According to HISS, a Li_Ni center in CrB-type nickel monoboride (1 out of 12) has an electronic DOS in a window of about ±0.4 eV centered on the Fermi energy of 0.181 states/eV per atom.
According to DFT-r2SCAN, a Mg_Fe center in V₂FeO₄ in Fd-3m, No. 227 (1 out of 4) has an electronic DOS in a window of about ±0.4 eV centered on the Fermi energy of 0.528 states/eV per atom, a spin polarisation of the electronic states near the Fermi level of 99.98 %, a cell spin magnetic moment of 4 Bohr magnetons and a largest on-site spin moment of 3.603 Bohr magnetons.
At the HSEsol level, Ti2RuCoSi2 in Pmn21 shows an electronic DOS in a window of about ±0.4 eV centered on the Fermi energy of 0.442 states/eV per atom.
According to DFT (LDA), AgMg₂BaSi in Fmm2, No. 42 has an electronic DOS in a window of about ±0.4 eV centered on the Fermi energy of 0.442 states/eV per atom.
At the DFT-r2SCAN level, a neutral Cᵢ center in CrMo₆TiN₈ in P-1, No. 2 (32-atom supercell) shows an electronic DOS in a window of about ±0.4 eV centered on the Fermi energy of 0.348 states/eV per atom.
According to DFT-PBEsol, a S_P center in PdSrP in P6₃/mmc, No. 194 (1 out of 8) (remark: doubtful) has an electronic DOS in a window of about ±0.4 eV centered on the Fermi energy of 0.493 states/eV per atom.
According to r2SCAN-L, Al10AsP7Sb2 in Pm has an electronic DOS in a window of about ±0.4 eV centered on the Fermi energy of 0.252 states/eV per atom.
At the DFT-HSE06 level, a neutral V_Ag center in SnAgPd₂ in P4/mmm, No. 123 (32-atom supercell) shows an electronic DOS in a window of about ±0.4 eV centered on the Fermi energy of 0.371 states/eV per atom.
At the DFT-PBEsol level, PtIrGe₂Si₂ in C2/m, No. 12 shows an electronic DOS in a window of about ±0.4 eV centered on the Fermi energy of 0.247 states/eV per atom.
According to DFT-r2SCAN, a neutral V_Co center (site 1 of 4) in Co₈NbTa₂Ti in Pmm2, No. 25 (24-atom supercell) (remark: doubtful) has an electronic DOS in a window of about ±0.4 eV centered on the Fermi energy of 1.160 states/eV per atom, a spin polarisation of the electronic states near the Fermi level of -5.25 %, a cell spin magnetic moment of 22.12 Bohr magnetons and a largest on-site spin moment of 1.609 Bohr magnetons.
According to DFT-HSE06, an As_Mo center in A15 AlMo₃ (1 out of 24) has an electronic DOS in a window of about ±0.4 eV centered on the Fermi energy of 0.379 states/eV per atom.
According to DFT-PBEsol, a neutral V_Ga center (7-fold site) in Ga₃Co₂Ba in Cmcm, No. 63 (24-atom supercell) has an electronic DOS in a window of about ±0.4 eV centered on the Fermi energy of 0.846 states/eV per atom, a spin polarisation of the electronic states near the Fermi level of -1.46 %, a cell spin magnetic moment of 0.365 Bohr magnetons and a largest on-site spin moment of 0.634 Bohr magnetons.